formula	space group	case	functional	remark	result
BaBi2F12 (barium bismuth fluoride)	P-1, #2	2D slab, 1-layer	r2SCAN+D3(BJ)	-	ionization potential (IP) 11.1 eV
ζ′-SnAu5(10-10) surface	-	5.9 Å thick film	r²SCAN	-	average DOS within approximately ±0.2 eV of the Fermi level 0.313 states/eV per atom
intermetallic CuGa4Al	I4/mcm, #140	neutral V(Al), supercell size: 24 atoms	GGA-PBEsol	-	average DOS within approximately ±0.4 eV of the Fermi level 0.298 states/eV per atom
MoTaAs3 (molybdenum tantalum arsenide)	C2/m, #12	-	HSE	doubtful: it includes the strain energy of another functional's geometry	ΔHf -0.4 eV/atom
Ru3CuAl4	Pmmm	neutral Al-on-Ru antisite (8-fold site), 32-atom cell	r²SCAN	-	average outward relaxation of the first-neighbor shell around the defect 0.123 angstrom; maximum atomic displacement in the host lattice 0.134 angstrom
SrSbS2I(010) surface	P21/m, #11	15.7 Å thick film	HSE	-	E_vac − E_CBM 3.2 eV
Cd2Ir2Al3Sn	Cm	-	r²SCAN	-	mean bond length at the Sn site for 12-fold coordination 3.058 angstrom; mean bond length at the Al site for 12-fold coordination 2.944 angstrom
intermetallic IrCo(10-11) surface	R-3m, #166	4.5 Å thick film	GGA-PBEsol	-	surface energy γ 2.8 J m-2
BeCuS2	P-4m2	-	GGA-PBEsol	-	average DOS within approximately ±0.4 eV of the Fermi level 0.469 states/eV per atom
trirutile VTa2O6	-	F(O) (site 2 of 2), substituted fraction x = 1/24	HSE	not the ground state	calculated largest energy gap near the Fermi level 0.921 eV; calculated E_LUMO − E_HOMO 0.921 eV; total spin magnetic moment of the cell 11 μ_B; maximum local spin moment 2.351 μ_B
Sn3Nb2S6Se4	Cm, #8	-	MACE-MPA-0+D3(BJ) (machine-learned potential)	-	mean atomic volume 23 Å³ per atom
intermetallic MnFe7(100) surface	I4/mmm, #139	5.9 Å thick film	MACE-MPA-0 (machine-learned potential)	-	surface energy γ 2.5 J m-2
luzonite Cu3AsS4	-	Ge(Cu) (site 1 of 2), substituted fraction x = 1/12	HSE	-	energy of substitution 1.7 eV
Co4Ga3Ge (cobalt gallium germanide)	P4/mmm, #123	(110) slab, 4.0 Å thick film	HSE	-	calculated bandgap energy 0.0 eV
Ag3TeSe4(110) surface	Pmn21, #31	11.0 Å thick film	HSE	-	calculated minimum direct band gap 0.736 eV
intermetallic LuNiPb	P-62m, #189	-	MS-PBEl	doubtful: it includes the strain energy of another functional's geometry	ΔHf -0.4 eV/atom